Computed values

BaO6Ta2 (space group P-31m), neutral oxygen vacancy, O-rich limit by r2SCAN -> energy of formation 6.2 eV